First-principles data

Task: estimate the DFT-LDA result for antipolar orthorhombic (Pbca) HfO2 with Sr on 6.25% of the cation sites and compensating vacancies on 3.12% of the O sites, with the dopants filling adjacent cation planes in turn, normal to the polar phase's b axis (Hf30Sr2O62 cell at its equilibrium lattice parameters) (remark: not checked against measurements).
Answer: minimum pseudocubic lattice parameter 4.961 angstrom, intermediate-length cell edge in the pseudocubic setting 5.058 angstrom and maximum pseudocubic lattice parameter 5.207 angstrom

Task: estimate the RPBE on rescaled r2SCAN geometries result for (100) cleavage of Pt2Si (space group I4/mmm) (both surfaces Pt–Si terminated, initial interplanar distance 1.97 Å at the cleavage plane) (remark: not checked against measurements).
Answer: relaxed work of separation W_sep in the 1×1 surface cell (both surfaces combined) 2.61 J/m², ideal work of separation W_sep to create two unrelaxed surfaces 2.80 J/m² and ideal cleavage strength (rigid separation, estimated at the opening where the r2SCAN stress peaks) 25.0 GPa

Q: What does HSE06 (relaxed in HSE06) + transition-state theory with r2SCAN prefactors give for an O vacancy in amorphous In-Ga-Zn oxide (In:Ga:Zn = 5:1:6) (162-atom sample no. 2) (remark: a learned potential made the glass; not checked against measurements; corrected for the glass's own relaxation)?
A: The activation energy Ea for diffusion of the defect with charge +2 between 100 and 400 °C is 1.53 eV and the lg(D0 / cm² s⁻¹), charge state +2, Arrhenius fit over 100–400 °C is 0.0.

Q: What does PBE0-D3(BJ)//ωB97X-D3(BJ) give for the gas-phase dissociative ionization e⁻ + SiF2(OiPr) → SiF(OiPr)⁺ + F + 2 e⁻ (remark: not checked against measurements)?
A: The Eth (thermochemical, 0 K) is 13.56 eV.

Q: What does r2SCAN meta-GGA give for an O atom (bonded to 4 In; 4.00 Å from the defect) at an O vacancy (charge 0; the missing O was bonded to 1 In and 2 Ga; nearest metals Ga at 1.5 Å, In at 1.9 Å, Ga at 2.4 Å, Ga at 2.7 Å and Ga at 3.5 Å) in a-InGaO (In:Ga = 3:1) (remark: not checked against measurements; a learned potential made the glass; with the core hole its sign may differ)?
A: The initial-state chemical shift of the O 1s binding energy from its mean in the defect-free film is -0.05 eV and the O 1s BE shift (initial state only, same atom, defective minus pristine) is -0.03 eV.

Q: What does HSE06 ΔSCF on r2SCAN+rVV10 geometries give for an Al atom (in C5H13AlO; bonded to O and 2 C, and to Si of the surface) of reacted AlMe2(OiPr) (inserted into a surface Si-Si bond) on H-terminated Si(100)-(2×1) (one H per dimer atom) (adsorbate coverage of 0.85 per nm²) (remark: its lab check passed, but had no case like this; its calibration, in a metal, may not carry over; other products may be lower)?
A: The Al 2p3/2 XPS binding energy referred to the vacuum level of the surface before adsorption and calibrated to a single measured peak is 77.33 eV.

Q: What does optB88-vdW//rev-vdW-DF2 give for an adlayer of C2H5 on Al-terminated Al3Ti(110) (1.4 nm² cell) (remark: not checked against measurements; the surface itself rearranges; at best metastable in rev-vdW-DF2; may be far too high, as forms that rebuild the surface were set aside)?
A: The average formation energy per adsorbed species at 7.1 per square nanometre, relative to CH4 and H2 in the gas phase is 1.30 eV and the average formation energy per adsorbed species at 10.0 per square nanometre, relative to CH4 and H2 in the gas phase is 2.04 eV.

Task: estimate the LC-ωPBE-D3(BJ)/SMD//B3LYP-D4 result for the wet-etch step in which aqueous F⁻ breaks the Si-N bond of the SiCN cluster model Si(NH2)3-N(CH3)2 (associative pathway, 3 additional explicit waters, etchant concentration 1 mol/L) (remark: this method missed its lab check; ωB97M-V's Si-N barriers are far below those from measured etch rates).
Answer: Gibbs energy of activation at 25 °C taken as the largest increase from the reactants or any preceding minimum 77.1 kJ mol⁻¹ and log10 of the per-bond transition state theory rate in s⁻¹ at 25 °C in 1 M etchant -0.7

Task: estimate the one-shot HSE06 on r2SCAN+rVV10 orbitals and geometries result for a freestanding rutile-type TiO2 (P42/mnm) nanosheet with (100) faces and a thickness of 6 cation layers (2×2 slab, coverage of 3 HCl per 54 Å² on each face) (remark: not checked against measurements; sensitive to the arrangement of H).
Answer: ionisation potential shift relative to the clean slab (measured from the bulk valence band maximum, averaged over the two faces) 0.43 eV

Task: estimate the scalar-relativistic r2SCAN result for a pair of neutral W and Pb atoms in vacuum (lowest-lying state found, central collision (b = 0), energy in the centre-of-mass frame) (remark: not checked against measurements).
Answer: r_min at 300 eV 1.034 angstrom, r_min at 1000 eV 0.786 angstrom and r_min at 3000 eV 0.592 angstrom

Task: estimate the DD-PBE0 result for one added water molecule (whole or as two hydroxyls) in amorphous Ga-Zn oxide (Ga:Zn = 1:5) (at a site beside a void where it rests at charge 0 as two hydroxyls, with O bonded to Ga at 1.89 Å, Zn at 1.98 Å, and O bonded to Zn at 1.95 Å, Zn at 2.02 Å, Zn at 2.11 Å) (remark: a learned potential made the glass; not checked against measurements, and a related check on crystals missed; one site in one model).
Answer: energy change on splitting the molecule into two hydroxyl groups -1.48 eV

Task: estimate the LC-ωPBE-D3(BJ)/SMD//B3LYP-D4 result for the wet-etch step in which aqueous F⁻ with NH4⁺ cleaves the Si-Si bond of Si(SiH3)F2-SiH3 (cluster model of Si) (associative mechanism, 3 additional explicit waters, preformed etchant complex at 1 mol/L) (remark: this method missed its lab check; the change with temperature is unreliable).
Answer: log10 of the pseudo-first-order Eyring rate constant per bond in s⁻¹ at 80 °C and 1 mol/L preassociated etchant 0.4

Q: What does r2SCAN meta-GGA give for an O atom (bonded to 1 In, 1 Ga and 1 Zn; to 1 In, 1 Ga and 2 Zn without the defect; 3.52 Å from the defect) at an O vacancy holding one H (charge -1; as H on metal; the missing O was bonded to 2 Ga and 1 Zn; nearest metals Ga at 1.6 Å, Zn at 1.6 Å, Ga at 1.9 Å, Zn at 3.6 Å and Ga at 3.8 Å) in amorphous InGaZnO4 (remark: not checked against measurements; a learned potential made the glass; metals trap two of the electrons, and in HSE06 such forms are almost never as stable as charge +1; includes a lasting rearrangement of the glass; without the cell's charged background, about 0.2 eV higher per unit of positive charge; with the core hole its sign may differ)?
A: The initial-state chemical shift of the O 1s binding energy from its mean in the defect-free film is 0.07 eV and the O 1s BE shift (initial state only, same atom, defective minus pristine) is -0.13 eV.

Q: What does r2SCAN+rVV10//rev-vdW-DF2 give for the reaction CH2OH* → CH2* + OH* on Al-terminated θ-CuAl2(001) (remark: the same calculation in rev-vdW-DF2 missed its lab check)?
A: The ETS − EIS, with the adsorbed reactant as initial state is 0.62 eV.

Task: estimate the binary-encounter-Bethe (BEB) theory on Hartree-Fock orbitals with an ωB97M-V threshold result for gaseous c-C5H10 (name: cyclopentane).
Answer: maximum total electron ionization cross section σ_max 12.9 Å²

Task: estimate the ωB97M-V/C-PCM//B3LYP-D4 result for the Si(NH2)3-NHSiH3 + H3PO4 reaction in water (Si–N bond breaking, silicon nitride cluster model) (associative pathway, 3 additional explicit waters, etchant concentration 1 mol/L) (remark: this method missed its lab check; the change with temperature is unreliable; probably overstates the barrier, as another protonated group would leave first; ωB97M-V's Si-N barriers are far below those from measured etch rates).
Answer: log10 of the per-bond transition state theory rate in s⁻¹ at 80 °C in 1 M etchant 1.5 and log10 of the per-bond transition state theory rate in s⁻¹ at 160 °C in 1 M etchant 3.5

Q: What does optB88-vdW//rev-vdW-DF2 give for the elementary step AlH2(N(CH3)3)* → AlH(N(CH3)3)* + H* over the Cu(111) slab (remark: the same calculation in rev-vdW-DF2 missed its lab check)?
A: The ETS − EIS, with the adsorbed reactant as initial state is 0.17 eV.

Q: What does HSE06 + Boltzmann transport with a constant relaxation time give for HfLa3Sb5 (space group P6_3/mcm) (r²SCAN geometry) (remark: the same calculation in r2SCAN missed its lab check on Hall coefficients for a constant mean free path; without dispersion, so weakly bound layers or chains may lie too far apart; may not be converged; so anisotropic that a polycrystal's value can lie far from the mean)?
A: The weak-field ordinary Hall coefficient at 295 K with the magnetic field along the a axis is 9.66 ×10⁻¹⁰ m³/C, the low-field ordinary Hall coeff. (295 K, B ∥ c, n-type negative) is 12.6 ×10⁻¹⁰ m³/C and the ordinary ⟨RH⟩ (295 K, B → 0, orientation average) is 10.7 ×10⁻¹⁰ m³/C.

Q: What does DD-PBE0 on r2SCAN geometries give for interstitially incorporated Al in amorphous Zn2SiO4 (mean over the most stable site of each cell) (remark: not checked against measurements; a learned potential made the glass; a charge between them is left out, as it didn't stay on the guest)?
A: The E(3+/1+) - E_VBM is 4.09 eV.

Q: What does r2SCAN meta-GGA give for CsCl-type AlPd (r²SCAN geometry)?
A: The average Fermi velocity is 11.4 ×10⁵ m/s.

Q: What does ωB97M-V//ωB97X-D3(BJ) give for the GeBr + O⁺ + 2e⁻ channel in the electron ionization of gas-phase GeOBr (remark: not checked against measurements)?
A: The Eth (thermochemical, 0 K) is 17.76 eV.

Task: estimate the optB88-vdW//rev-vdW-DF2 result for the reaction Ti(N(CH3)2)* + H* → Ti* + HN(CH3)2* on Si-terminated C54-TiSi2(111) (remark: the same calculation in rev-vdW-DF2 missed its lab check; only an estimate, as no saddle converged).
Answer: activation energy relative to the separately adsorbed reactants 1.22 eV

Q: What does transition-state theory on ωB97M-V//r2SCAN+rVV10 give for the reaction O-HfCl3* + H2O → O-HfCl2(OH)* + HCl (co-reactant's ligand exchange; following O-H* + HfCl4 → O-HfCl3* + HCl; the grafted Hf is bonded to one O and one OH of the surface) on α-cristobalite SiO2(101) with 4.9 single silanols per nm² (1.63 nm² cell) (remark: r2SCAN+rVV10 missed its lab check on barriers; the products lie above the transition state)?
A: The log10 of the reaction rate per free site in s⁻¹ from the gas at 1 Torr and 200 °C is 2.9, the log10 of the reaction rate per free site in s⁻¹ from the gas at 1 Torr and 300 °C is 3.0, the log10 of the reaction rate per free site in s⁻¹ from the gas at 1 Torr and 400 °C is 3.0, the log10(k/s⁻¹) from the adsorbed state at 100 °C is 1.1, the log10(k/s⁻¹) from the adsorbed state at 200 °C is 3.8 and the log10(k/s⁻¹) from the adsorbed state at 300 °C is 5.6.

Task: estimate the HSE06 hybrid DFT result for a regular O atom near the interface of amorphous Al2O3 on amorphous InGaZn4O7 (3.7 Å into the amorphous InGaZn4O7 from interface 1, total charge +1, reaction: O-H → H on another O, sought towards the channel's middle) (remark: one path at one site in one model; the reactants have a lower arrangement; not checked against measurements).
Answer: forward energy barrier 0.24 eV and ΔE = E_final − E_initial 0.08 eV